Calculated properties

Crystal  Case  Method  Remark  Entropy of reaction at 298 K and 1 bar [J/(mol K)]  Reaction zero-point energy change ΔE_ZPE [kJ/mol]
gas-phase oxidative addition MoCp(CO)(NO) + SiH2Cl2 → Mo(SiH2Cl)CpCl(CO)(NO)  -  ωB97X-D3(BJ) (ωB97X-V for some structures)  -  -183.9  6.7
addition MoO2F2(g) + N2H4(g) → MoO(NH2NH)(OH)F2(g)  -  ωB97X-D3(BJ)  -  -176.7  7.3
gas-phase reaction MoOCl4 + Si(OSiH3)3 → MoCl4 + Si(O)(OSiH3)3  second reactant: a molecular model of an E′ centre, which is a threefold Si with an unpaired electron; surface modeled: silica  ωB97X-D3(BJ)  the pair has a much lower bound form, so the molecule may stay on the site instead  20.8  -1.0
gas-phase protolysis Ir(EtCp)(cod) + HI → Ir(cod)I + EtCpH  EtCpH: 1-ethylcyclopentadiene, cod: 1,5-cyclooctadiene  ωB97X-D3(BJ)  -  57.9  9.5